Simulation summary

Calculations on a (10-10) thin film of La-Sc-Pd-Ga compound LaScPd$_2$Ga$_2$ (t ≈ 12 Å, outermost Ga atoms replaced with Al) with HISS yield a calculated band gap E$_g$ of 0.0 eV.